| compound | space group | system | method | remark | result |
|---|---|---|---|---|---|
| ruthenium | P63/mmc | isolated 1.07 nm thick (0001) slab, 5 layers of atoms, upper face decorated with ordered fluorine adatoms at an areal density of 7.9 nm⁻² | RPBE on rescaled r2SCAN geometries | - | density of states at the Fermi energy per conductor atom 1.14 states/(eV atom) |
| InCl3 adsorbed on bare TiN(100) | - | coverage 0.86 per nm², intact | r2SCAN+rVV10 | partly dissociated, with a bond stretched by over 18% | deformation energy of the surface 0.83 eV; E(adsorbate in adsorbed geometry) − E(relaxed free adsorbate) 4.09 eV; interaction energy (E_int) of the distorted fragments, adsorbate and surface -9.19 eV; non-local van der Waals contribution to the adsorption energy -0.46 eV; ΔZPVE upon adsorption 0.01 eV; harmonic wavenumber of the highest-frequency adsorbate mode 312 1/cm |
| reaction H3PO4 + Ta(O)(OH)2(NHTa(O)(OH)2) → Ta(O)(OH)2(OP(O)(OH)2) + Ta(O)(OH)2(NH2) in aqueous solution | - | solutes in molecular (undissociated) form, 1 M in pure water, implicit solvation only | ωB97M-V/C-PCM//B3LYP-D4 | checked against only a few measurements | ΔG_rxn at 25 °C -26.7 kJ mol⁻¹ |
| elementary step SiF3I* → SiF2I* + F* on the Ni-terminated (100) surface of δ-Ni2Si (axes b < a < c) | - | - | r2SCAN+rVV10//rev-vdW-DF2 | the same calculation in rev-vdW-DF2 missed its lab check; DFT didn't follow the whole path | Ea from the adsorbed reactant 0.81 eV; apparent activation energy relative to the gas-phase reactant -0.16 eV |
| a-GaZnO (Ga:Zn = 1:2) | - | Zn atom (bonded to 4 O; 2.95 Å from the defect) at interstitial H (charge -1; as a hydroxyl; nearest metals Ga at 2.3 Å, Zn at 2.4 Å, Ga at 2.7 Å, Ga at 2.8 Å and Zn at 2.9 Å) | r2SCAN | not checked against measurements; a learned potential made the glass; metals trap two of the electrons, and in HSE06 such forms are almost never as stable as charge +1; without the cell's charged background, about 0.2 eV higher per unit of positive charge; with the core hole its sign may differ | Zn 1s BE shift (initial state only) vs. mean Zn BE of the defect-free film -0.25 eV; Zn 1s binding energy shift in the initial-state approximation, relative to the same atom without the defect -0.40 eV |
| one chromium atom on an unsupported 1T-HfS2 monolayer with two sulfur vacancies, one on each side, at the closest possible distance | - | - | rev-vdW-DF2 on r2SCAN+rVV10 geometries | the same calculation in r2SCAN+rVV10 missed its lab check | E_sheet + E_free atom − E_sheet+atom at the most stable site 2.80 eV; transition-state energy relative to the isolated atom, for passage through the sheet -1.29 eV; ΔE_min (ref. adatom on pristine sheet) -0.15 eV; transition-state energy for passing through the sheet, relative to an adatom on the pristine sheet 1.36 eV |
| α-cristobalite SiO2(101) with 4.9 single Si-OH groups per nm² | - | etch step (*O)3Si(OH) + HF(g) → (*O)2SiF(OH) + *OH (HF breaking the Si-O back bond, with a neighbouring group of the surface as the proton's relay), 1.63 nm² surface cell | ωB97M-V//r2SCAN+rVV10 | not checked against measurements | ΔE_ads before reaction (negative if bound) -0.63 eV; energy of the product relative to the separated reactants 0.24 eV; E_rxn at the lowest-energy site found, separated reactants → product -0.41 eV |
| In-doped rocksalt AlN with 16.7% of the cation sites substituted | - | unstressed, disorder represented by a single Al40In8N48 quasirandom cell | r2SCAN+rVV10 | this method missed its lab check | energy difference from the wurtzite phase, E − E_wurtzite 451.5 meV per formula unit |
| the gas-phase reaction Al(CH3O)(CH3)2 → AlH(CH3)2 + HCHO | - | - | transition-state theory on r2SCAN-D4//PBE0-D3(BJ) with Lindemann falloff | the same calculation in ωB97M-V missed its lab check on main-group rates; the saddle lies below the separated products | log10(k_uni/s⁻¹) at 300 °C, 100 Pa N2 buffer gas -4.1 |
| elementary step CNH* + * → NH* + C* on Rh(111) | - | - | rev-vdW-DF2 | not checked against measurements | reaction energy for separately adsorbed reactants and products -0.34 eV |
| aluminum nitride | P63mc | Ga substituting for Al at an a-type threading edge dislocation (TED), Burgers vector 1/3⟨11-20⟩, line along [0001], glide plane (1-100), core structure: 4 ring, one defect per 10.0 Å of line | r2SCAN | - | nearest-neighbor distance of Ga at the dislocation core, charge state 0 1.84 Å; q_Löwdin(Ga) at the dislocation core, defect charge q = 0 0.83 e; distance of the lowest-energy site from the dislocation core centre, charge state 0 2.9 Å; percentage excess in Voronoi volume, in the pristine core, at its preferred site in charge state 0 12.4 % |
| a-InZnO (In:Zn = 1:3) | - | In atom (with a share of the trapped electrons; neighbours O at 2.14, 2.20, 2.20, 2.23 and 2.31 Å; nearest metal Zn at 3.02 Å; 4.45 Å from the defect) at interstitial H (charge -1; as a hydroxyl; nearest metals Zn at 2.3 Å, Zn at 2.4 Å, In at 2.7 Å, Zn at 2.7 Å and Zn at 2.8 Å) | HSE06 on r2SCAN geometries | such values missed their lab check, which had only other elements; a learned potential made the glass; it may ionize in a larger cell; metals trap two of the electrons, and in HSE06 such forms are almost never as stable as charge +1 | ¹¹⁵In NQCC (C_Q) -154 MHz; quadrupolar asymmetry 0.38 |
| W(110)/wz-AlN(0001)/W(110) heterostructure under short-circuit conditions | - | 10 cation planes thick, bcc W strained to fit the film, abrupt single-domain model, planes counted from the interface that the polarization points away from | r2SCAN+rVV10 | not checked against measurements | mean QTAIM charge of the cations in cation plane 1 2.39 e; mean QTAIM charge of the cations in cation plane 2 2.40 e; mean QTAIM charge of the cations in cation plane 3 2.40 e; mean QTAIM charge of the cations in cation plane 4 2.40 e; mean QTAIM charge of the cations in cation plane 5 2.40 e; mean QTAIM charge of the cations in cation plane 6 2.40 e |
| Co(iPr-amd)2 adsorbed on Co/Si-terminated CoSi(100) | - | iPr-amd: N,N'-diisopropylacetamidinate | rev-vdW-DF2 | close to its periodic image, so may depend on the cell's size | ΔZPVE on adsorption 0.06 eV; adsorbate net charge from Bader charge analysis -1.17 e; ΔΦ (after minus before adsorption) at one adsorbate per 1.56 nm² -1.64 eV; highest adsorbate normal-mode frequency (harmonic approximation) 3127 1/cm |
| the gas-phase dissociative electron attachment e⁻ + GeH3(NHtBu) → GeH2(NHtBu) + H⁻ | - | - | r2SCAN-D4//ωB97X-D3(BJ) | not checked against measurements | thermochemical reaction threshold ΔE(0 K) 2.54 eV |
| gallium phosphide | F-43m | Si substituting for P at the (111) coherent twin boundary, rotation twin, q = -1, ΔE = E(defect at twin) − E(defect in bulk on the polar fault's lower-energy side) | PBEsol on rescaled r2SCAN geometries (VASP) | not checked against measurements; uncertain by about 0.005 eV from the potential step across the fault | E_seg (hexagonal stacking, 1.2 Å from the fault midplane toward the cation face) 0.008 eV; site energy E_site in cubic (ABC) stacking at a distance of 2.0 Å from the central plane of the fault in the anion-face direction 0.005 eV; site energy ΔE in a cubic stacking environment, 4.3 Å from the centre of the planar defect towards the cation-terminated face -0.002 eV |
| the gas-phase dissociation SiMe(vinyl)⁺ → Si(vinyl) + CH3⁺ | - | - | ωB97M-V//ωB97X-D3(BJ) | not checked against measurements | energy change on dissociation at 0 K 5.23 eV |
| 4H-SiC(11-20), otherwise H-terminated | - | reaction NH2* → NH* + H* (decomposition of an adsorbed fragment; the group's H moves to a surface C atom that is bonded to its site) at two bonded surface atoms (Si-NH2 and bare C), 1.07 nm² surface cell | transition-state theory on ωB97M-V//r2SCAN+rVV10 with a CCSD(T) cluster correction | r2SCAN+rVV10 missed its lab check on barriers | common logarithm of the reaction rate constant over the barrier (s⁻¹) at T = 1100 °C 4.7; common logarithm of the reaction rate constant over the barrier (s⁻¹) at T = 1350 °C 5.9; common logarithm of the reaction rate constant over the barrier (s⁻¹) at T = 1600 °C 6.8 |
| amorphous Al2O3 film surface with an areal OH density of 7.2/nm² | - | reaction O-H* + Mo(MeCp)(CO)2(NO) → O-Mo(CO)2(NO)* + MeCpH (Mo(MeCp)(CO)2(NO) = dicarbonyl(methylcyclopentadienyl)(nitrosyl)molybdenum) at a full inhibitor layer of acetylacetone (enol) (bound by Hacac + OH* → C5H7O2* + H2O; 3.6 per nm²), 1.11 nm² supercell | HSE06-D3(BJ)//r2SCAN+rVV10 | not checked against measurements; a surface atom is drawn up, over an unknown barrier; an unconfirmed saddle; one patch of a glass that a learned potential made; the slab has a lower form | energy of the transition state with respect to the separated reactants 2.39 eV; activation energy Ea referenced to the adsorbed state 3.04 eV; ΔETS, inhibited minus uninhibited surface, each at its best site 2.18 eV |
| amorphous indium gallium zinc oxide with an atomic ratio of In:Ga:Zn = 2:1:2 | - | O atom (bonded to 1 In, 1 Ga and 2 Zn; 3.40 Å from the defect) at an O vacancy (charge 0; the missing O was bonded to 1 In, 1 Ga and 1 Zn; nearest metals Ga at 1.5 Å, Zn at 1.6 Å, In at 2.2 Å, Zn at 3.3 Å and Zn at 3.4 Å) | LAK on r2SCAN geometries | such values missed their lab check; a learned potential made the glass | C_Q (e²qQ/h) of ¹⁷O 1.61 MHz |
| hexagonal gallium nitride | - | Si_Ga–V_Ga complex, charge -1, spin 1/2, about C1 symmetry, nucleus: Ga with 4 N at 1.94 to 1.96 Å, 4.74 Å from the atom with the most spin | r2SCAN on HSE06 geometries | the isotropic part lacks core polarization; in a test radical the isotropic part was over 25% off the all-electron value | A_iso(⁶⁹Ga) 7.93 MHz; b(⁶⁹Ga) (axial hf term, A∥ = a + 2b) 2.07 MHz |
| bond scission of adsorbed CHCHCHCC that gives CHCHCC* and CH* on the Al-terminated (110) surface of Al3Ta | - | - | r2SCAN+rVV10//rev-vdW-DF2 | not checked against measurements | reaction energy for separately adsorbed reactants and products 0.52 eV |
| antipolar orthorhombic (Pbca) Hf0.5Zr0.5O2 with Mg on 3.12% of the cation sites and compensating vacancies on 1.56% of the O sites | - | clamped to the polar phase's (001) plane at -3% biaxial strain, in its own lowest orientation, one quasi-random Zr16Hf15MgO63 cell | r2SCAN+rVV10 | - | effective number of nearest neighbors of Mg 5.9; average bond length lav of Mg 2.120 Å; effective number of nearest neighbors of Hf 6.7; average bond length lav of Hf 2.120 Å; effective number of nearest neighbors of Zr 6.8; average bond length lav of Zr 2.140 Å |
| hydroxylated w-ZnO(0001) with a bridging OH coverage of 5.6 nm⁻² | - | C atom (in C2H5S; bonded to 3 H and C) of reacted EtSH (split into C2H5S (on Zn) and H (on O)), adsorption density 0.92 nm⁻² | r2SCAN ΔSCF on r2SCAN+rVV10 geometries | not checked against measurements; the slab has an unscreened polarization field; other products may be lower | C 1s core-level shift (CLS) with respect to carbon bonded to 3 H and one C in the free ethanethiol molecule -2.35 eV; initial-state part of the C 1s shift (relative to C bonded to 3 H and C in gaseous EtSH) -0.89 eV; final-state (screening) part of the C 1s shift (relative to C bonded to 3 H and C in gaseous EtSH) -1.46 eV |
| the gas-phase ion-pair formation e⁻ + MoO(OH)2 → Mo(OH)2⁺ + O⁻ + e⁻ | - | - | ωB97M-V//ωB97X-D3(BJ) | not checked against measurements; a ground state's spin is unsure | thermochemical reaction threshold ΔE(0 K) 12.22 eV |
| adsorbate-free buckled-dimer Si(100)-p(2×2) surface | - | one impact of a neutral 25 eV Cl atom, arriving at 90° to the surface plane, directed at a point 0.1 Å from the highest silicon atom, line of approach 0.10 Å from top Si and 1.82 Å from Si 1.4 Å down from the top, target at 0 K | r2SCAN molecular dynamics | one trajectory, not a mean | E_kin of the remaining atoms at the final time step (403 fs) 7.35 eV; potential energy change at the end of the simulation (403 fs) 10.13 eV; energy dissipated by the damping representing the surrounding solid by the end of the 403 fs run 7.31 eV |
| the asymmetric 48.2° grain boundary (5 -7 1)/(-1 -1 1) (Σ15) in bcc Mo | - | - | r2SCAN | - | area-normalized excess volume 0.23 Å; minimum Mo-Mo internuclear distance 2.41 Å |
| gas-phase ion-pair formation e⁻ + PCl2(SMe) → PCl2⁺ + SMe⁻ + e⁻ | - | - | B2GP-PLYP-D3(BJ)//ωB97X-D3(BJ) | not checked against measurements | thermochemical reaction threshold ΔE(0 K) 9.49 eV |
| IGZO | P2/m | S_O center, Ga and Zn ordered in rows, charge +3, spin 1/2, on the O site with 3 In and 1 Zn at a mean 2.12 Å, about C1 symmetry, nucleus: Zn with 3 O at 1.85 to 1.99 Å and 1 S at 2.37 Å, 2.37 Å from the atom with the most spin | r2SCAN on HSE06 geometries | this charge is never the stable one | integrated spin magnetization in the atom's Voronoi volume 0.037 electrons |
| gaseous WSCl3 | - | name: trichlorosulfidotungsten | ωB97X-D3(BJ) | - | largest Cl–W–S bond angle 116 ° |
| (111)-oriented BaF2 surface | - | reaction Ba* + 2 F* + SiI4(g) → Ba vacancy + BaFI(g) + SiFI3(g) at a top Ba atom (originally bonded to 7 F), 1.48 nm² surface cell | rev-vdW-DF2//r2SCAN+rVV10 | r2SCAN+rVV10 missed its lab check on which materials etch | overall reaction energy per atom removed 4.70 eV |
| isolated F⁰–V⁰ atom pair | - | b = 0 trajectory on the lowest electronic state found, as a function of relative translational energy | scalar-relativistic MP2 | not checked against measurements | minimum approach distance at an energy of 1000 eV 0.383 Å |